Computed values

Within DFT (r2SCAN), an O atom (bonded to 1 Ga and 2 Zn; 3.85 Å from the defect) at an O vacancy (charge +2; the missing O was bonded to 1 Ga and 2 Zn; nearest metals Ga at 2.5 Å, Zn at 2.8 Å, Zn at 2.9 Å, In at 3.0 Å and Ga at 3.7 Å) in low-density a-InGaZnO₄ model with ρ = 4.75 g·cm⁻³ (remark: not checked against measurements; a learned potential made the glass; without the cell's charged background, about 0.2 eV higher per unit of positive charge; with the core hole its sign may differ) is found to have an initial-state O 1s core-level binding energy shift relative to the O average in the defect-free film of -0.11 eV and an O 1s binding energy shift in the initial-state approximation, relative to the same atom without the defect of 0.29 eV. Within DFT (r2SCAN), an O atom (bonded to 3 Ga; 2.13 Å from the defect) at an O vacancy (charge 0; the missing O was bonded to 3 Ga; nearest metals Ga at 1.4 Å, Ga at 1.6 Å, Ga at 2.1 Å, Ga at 2.8 Å and Ga at 3.4 Å) in a-InGaZnO (In:Ga:Zn = 1:4:1) (remark: not checked against measurements; a learned potential made the glass; with the core hole its sign may differ) is found to have an initial-state O 1s core-level binding energy shift relative to the O average in the defect-free film of 0.03 eV and an O 1s binding energy shift in the initial-state approximation, relative to the same atom without the defect of 0.45 eV. Within DFT (r2SCAN), an O atom (bonded to 1 In and 3 Zn; 3.03 Å from the defect) at an O vacancy (charge +2; the missing O was bonded to 1 Ga and 3 Zn; nearest metals Zn at 1.8 Å, Zn at 2.3 Å, Zn at 2.3 Å, Ga at 2.3 Å and Ga at 3.2 Å) in a-InGaZnO (In:Ga:Zn = 1:1:4) (remark: not checked against measurements; a learned potential made the glass; includes a lasting rearrangement of the glass; without the cell's charged background, about 0.2 eV higher per unit of positive charge; with the core hole its sign may differ) is found to have an initial-state O 1s core-level binding energy shift relative to the O average in the defect-free film of 0.28 eV and an O 1s binding energy shift in the initial-state approximation, relative to the same atom without the defect of 0.52 eV. An O atom (bonded to 1 In and 2 Ga; 3.34 Å from the defect) at interstitial H (charge -1; as a hydroxyl; nearest metals Ga at 2.3 Å, Ga at 2.8 Å, In at 2.9 Å, Zn at 2.9 Å and In at 3.3 Å) in a-InGaZnO (In:Ga:Zn = 2:2:1) was studied in DFT (r2SCAN) (remark: not checked against measurements; a learned potential made the glass; metals trap two of the electrons, and in HSE06 such forms are almost never as stable as charge +1; includes a lasting rearrangement of the glass; without the cell's charged background, about 0.2 eV higher per unit of positive charge; with the core hole its sign may differ), where its initial-state O 1s core-level binding energy shift relative to the O average in the defect-free film equals 0.75 eV and its O 1s binding energy shift in the initial-state approximation, relative to the same atom without the defect equals 0.05 eV. Within DFT (r2SCAN), an O atom (neighbours Ga at 1.86 Å (which has 4 O), Zn at 1.93 Å (4 O), Zn at 1.98 Å (4 O), Zn at 2.27 Å (4 O); 2.73 Å from the defect) at an O vacancy (charge 0; the missing O was bonded to 1 Ga and 2 Zn; nearest metals Ga at 1.5 Å, Zn at 1.6 Å, Zn at 1.7 Å, Zn at 3.2 Å and Ga at 3.3 Å) in a-InGaZnO (In:Ga:Zn = 1:1:2) (remark: not checked against measurements; a learned potential made the glass; with the core hole its sign may differ) is found to have an initial-state O 1s core-level binding energy shift relative to the O average in the defect-free film of 0.21 eV and an O 1s binding energy shift in the initial-state approximation, relative to the same atom without the defect of 0.36 eV. An O atom (neighbours Ga at 1.83 Å (which has 4 O), Zn at 2.01 Å (4 O), In at 2.16 Å (6 O), In at 2.51 Å (6 O); 3.5 Å from the defect) at an O vacancy holding one H (charge -1; as H on metal; the missing O was bonded to 3 In and 1 Zn; nearest metals In at 2.0 Å, In at 2.1 Å, Zn at 2.3 Å, In at 2.5 Å and Zn at 3.3 Å) in a-InGaZnO (In:Ga:Zn = 2:1:1) was studied in DFT (r2SCAN) (remark: not checked against measurements; a learned potential made the glass; it may ionize in a larger cell; metals trap two of the electrons, and in HSE06 such forms are almost never as stable as charge +1; includes a lasting rearrangement of the glass; without the cell's charged background, about 0.2 eV higher per unit of positive charge; with the core hole its sign may differ), where its initial-state O 1s core-level binding energy shift relative to the O average in the defect-free film equals 0.20 eV and its O 1s binding energy shift in the initial-state approximation, relative to the same atom without the defect equals -0.53 eV. Within DFT (r2SCAN), an O atom (bonded to 1 In, 1 Ga and 1 Zn; 2.85 Å from the defect) at an O vacancy holding two H (charge +2; as one H on metal and a hydroxyl; the missing O was bonded to 1 In and 3 Zn; nearest metals In at 2.0 Å, Zn at 2.1 Å, Zn at 2.3 Å, Zn at 2.8 Å and Zn at 3.1 Å) in a-InGaZnO (In:Ga:Zn = 3:1:1) (remark: not checked against measurements; a learned potential made the glass; without the cell's charged background, about 0.2 eV higher per unit of positive charge; with the core hole its sign may differ) is found to have an initial-state O 1s core-level binding energy shift relative to the O average in the defect-free film of 0.36 eV and an O 1s binding energy shift in the initial-state approximation, relative to the same atom without the defect of 0.14 eV. An O atom (bonded to 3 Ga; 2.88 Å from the defect) at an O vacancy holding one H (charge +1; as H on metal; the missing O was bonded to 3 Ga; nearest metals Ga at 1.8 Å, Ga at 2.0 Å, Ga at 2.3 Å, Ga at 3.3 Å and Zn at 3.4 Å) in amorphous oxide of Ga and Zn in the atomic ratio 2:1 was studied in DFT (r2SCAN) (remark: not checked against measurements; a learned potential made the glass; without the cell's charged background, about 0.2 eV higher per unit of positive charge; with the core hole its sign may differ), where its initial-state O 1s core-level binding energy shift relative to the O average in the defect-free film equals 1.14 eV and its O 1s binding energy shift in the initial-state approximation, relative to the same atom without the defect equals 0.21 eV. Within DFT (r2SCAN), an O atom (bonded to 1 In, 1 Ga and 1 Zn; 2.84 Å from the defect) at an O vacancy holding one H (charge +1; as H on metal; the missing O was bonded to 2 Ga and 1 Zn; nearest metals Ga at 1.9 Å, Zn at 1.9 Å, Ga at 2.4 Å, Ga at 3.7 Å and Zn at 3.9 Å) in a-InGaZnO (In:Ga:Zn = 1:3:2) (remark: not checked against measurements; a learned potential made the glass; without the cell's charged background, about 0.2 eV higher per unit of positive charge; with the core hole its sign may differ) is found to have an initial-state O 1s core-level binding energy shift relative to the O average in the defect-free film of -0.13 eV and an O 1s binding energy shift in the initial-state approximation, relative to the same atom without the defect of 0.10 eV. An O atom (bonded to 3 Ga; 3.17 Å from the defect) at an O vacancy (charge 0; the missing O was bonded to 3 Ga; nearest metals Ga at 1.5 Å, Ga at 1.6 Å, Ga at 2.2 Å, Ga at 3.4 Å and Ga at 3.7 Å) in amorphous Ga-Zn oxide (Ga:Zn = 5:1) was studied in DFT (r2SCAN) (remark: not checked against measurements; a learned potential made the glass; with the core hole its sign may differ), where its initial-state O 1s core-level binding energy shift relative to the O average in the defect-free film equals 0.43 eV and its O 1s binding energy shift in the initial-state approximation, relative to the same atom without the defect equals -0.06 eV. An O atom (bonded to 4 In; 3.24 Å from the defect) at an O vacancy (charge 0; the missing O was bonded to 3 In; nearest metals In at 1.5 Å, In at 1.9 Å, In at 2.9 Å, In at 3.5 Å and In at 3.7 Å) in a-InGaZnO (In:Ga:Zn = 4:1:1) was studied in DFT (r2SCAN) (remark: not checked against measurements; a learned potential made the glass; the structure isn't a minimum in HSE06; with the core hole its sign may differ), where its initial-state O 1s core-level binding energy shift relative to the O average in the defect-free film equals -0.28 eV and its O 1s binding energy shift in the initial-state approximation, relative to the same atom without the defect equals -0.07 eV. Within DFT (r2SCAN), an O atom (bonded to 2 In and 2 Zn; 3.77 Å from the defect) at an O vacancy holding one H (charge -1; as H on metal; the missing O was bonded to 2 Ga and 2 Zn; nearest metals Ga at 1.3 Å, Zn at 1.8 Å, Zn at 2.0 Å, Zn at 3.1 Å and Ga at 3.6 Å) in a-InGaZnO (In:Ga:Zn = 1:3:6) (remark: not checked against measurements; a learned potential made the glass; metals trap two of the electrons, and in HSE06 such forms are almost never as stable as charge +1; includes a lasting rearrangement of the glass; without the cell's charged background, about 0.2 eV higher per unit of positive charge; with the core hole its sign may differ) is found to have an initial-state O 1s core-level binding energy shift relative to the O average in the defect-free film of -0.27 eV and an O 1s binding energy shift in the initial-state approximation, relative to the same atom without the defect of -0.04 eV.